First-principles data

At the rev-vdW-DF2 level, the band of the O-H stretch of weakly hydrogen-bonded OH bonded to Si (the lower in wavenumber of 2 such; one mode per cell) at the reacting site before the step In-O-H* + HfCl4 → In-O-HfCl3* + HCl (earlier: InMe3 binds at O-H and loses Me as CH4, then H2O replaces the grafted group's Me with OH, releasing CH4 (twice)) on hydroxylated α-cristobalite SiO<sub>2</sub>(101) (single silanols, 4.9 OH/nm²) (1.6 nm² cell) shows a d<sub>avg</sub> of the bonds involved in the stretching mode of 0.980 Å.